Simulation summary

monoclinic Sn₂Ge₄SeSTe₄ (Pm, #6) by DFT (PBE) => energy of mixing from SnGe2SeTe2 and SnGe2STe2 in the P3m1 structure 0.245 meV/atom